First-principles data

compound, system, method, "distance from the P atom to its nearest neighbour, O (charge +7) [Å]", displacement of the P atom from the lattice site (charge +7) [Å], displacement of the P atom from the lattice site (charge +5) [Å]
beta-gallium oxide, "phosphorus atom occupying an oxygen lattice site, Wyckoff position 4i, 3-fold coordinated by Ga, average bond length 1.87 Å", DFT-HSE06, 1.54, 2.57, 1.67